Formula; Symmetry; Case; Method; Remark; Result
rhombohedral Sr8AgN4; #166; -; r²SCAN; -; atomic volume 29.0 Å³/atom
Mg2SiGeO6; P1; -0.75% uniaxial strain along [001]; HSE06@PBE; -; calculated band-gap energy 2.48 eV
rhombohedral CuIn2Bi; #160; -; PBEsol; -; atomic volume 24.0 Å³/atom
NiPdAuZn3; I4/mmm; +1.5% biaxial strain in the (110) plane, other dimensions held; PET-OMAD-S (machine-learned potential); -; "strain energy 5.917 meV/atom; mean in-plane normal stress in the tension-positive convention 4.544 GPa"
tetragonal KYNb2O6; #121; -; LAK; -; atomic volume 12.9 Å³/atom
tetragonal NS2; #102; pressure: 8 GPa; r²SCAN+D3(BJ); -; atomic volume 15.2 Å³/atom
orthorhombic TiPdGe; #62; -0.5% equibiaxial strain in (100); r²SCAN; -; "maximum first-shell Ge–neighbour separation r_max 2.795 angstrom; out-of-plane strain normal to (100) 0.511 %"
orthorhombic Nb3Ru5Co4; #47; -; HSE06; -; density of states within about 0.4 eV of the Fermi energy 0.654 states/eV per atom
Al4N2AsSb; P3m1; -; PBEsol; -; formation energy from the elements -0.55 eV per atom
monoclinic Sr2MnO3; #15; under biaxial strain of +2% in the (001) plane, other dimensions fixed; r²SCAN; not the ground state; effective mass of electrons 0.39 m_e
Cd3Zn3S2Se4; Pm; -; PBEsol; -; calculated band-gap energy 0.67 eV
monoclinic Li2OsRuF12; #5; -; r²SCAN; doubtful: it includes the strain energy of another functional's geometry; formation energy from the elements -2.14 eV per atom
Ca2AlNbO6; C2/m; -; r²SCAN; -; atomic volume 11.1 Å³/atom
monoclinic ZrTi2Ta6; #12; -; PET-OMat-S (machine-learned potential); without LO-TO splitting; ω_max(Γ) 180 cm^-1
SnGe8C; R3m; -; v2-sregTM; -; calculated band-gap energy 0.00 eV
orthorhombic PdO2F; #20; +1.5% equibiaxial strain in (010); PBEsol; -; calculated band-gap energy 0.00 eV